With r2SCAN ΔSCF on r2SCAN+rVV10 geometries, we obtain for an O atom (in a molecule with no bond to the surface; bonded to H and O; accepting an H bond from O, donating an H bond to O) of intact adsorbed H2O2 on hydroxylated α-Al2O3(0001), with 15.3 bridging OH per nm² (coverage 0.73 per nm²) (remark: not checked against measurements) an initial-state part of the O 1s BE shift, referenced to O bonded to H and O in gaseous H₂O₂ of -0.98 eV.
With r2SCAN ΔSCF on r2SCAN+rVV10 geometries, we obtain for a surface O atom (bonded to H and 2 La; 0.1 Å above the adsorbate-free surface's top heavy atom) beside reacted HCOOH (split into CHO2 (on La) and H (on O)) on hydroxylated hexagonal La2O3(0001), with 10.0 OH per nm² (coverage 0.83 per nm²) (remark: its lab check passed, but had no case like this; one of several forms of this termination; the surface is metastable, as it has a lower form; the substrate's O line converged slowly; other products may be lower) an initial-state component of the O 1s binding energy shift with respect to the substrate line of 0.55 eV.
Calculations on an O atom (in C2H6OSSb; bonded to C and Sb; accepting an H bond from O) of the adsorbed product of the step O-Sb(OEt)2* + H2S → O-Sb(OEt)(SH)* + EtOH (earlier: Sb(OEt)3 binds at O-H and loses OEt as EtOH) on α-cristobalite SiO2(101) with 4.9 single silanols per nm² (coverage 0.61 per nm²) with r2SCAN ΔSCF on r2SCAN+rVV10 geometries (remark: its lab check passed, but had no case like this; the product may have lower forms) yield an initial-state component of the O 1s binding energy shift with respect to the substrate line of 0.04 eV.
Calculations on a surface O atom (bonded to H and 2 Zn; donating an H bond to O; 0.1 Å above the adsorbate-free surface's top heavy atom) beside the adsorbed product of the step O-H* + Ga(NMe2)3 → O-Ga(NMe2)2* + HNMe2 on hydroxyl-terminated wurtzite ZnO(0001) with bridging OH at a surface density of 5.6 nm⁻² (areal coverage of 0.92 per square nanometer) with r2SCAN ΔSCF on r2SCAN+rVV10 geometries (remark: its lab check passed, but had no case like this; the slab has an unscreened polarization field; the slab's own field lowers the top's lines by roughly 0.2 eV against the substrate's; the product may have lower forms) yield an initial-state component of the O 1s binding energy shift with respect to the substrate line of -0.58 eV.
Calculations on an O atom (bonded to Ru, and to Ti of the surface; one of 2 alike) of intact adsorbed RuO4 on clean anatase TiO₂(101) (areal coverage of 0.86 per square nanometer) with r2SCAN ΔSCF on r2SCAN+rVV10 geometries (remark: its lab check passed, but had no case like this) yield an initial-state component of the O 1s binding energy shift with respect to the substrate line of 2.71 eV.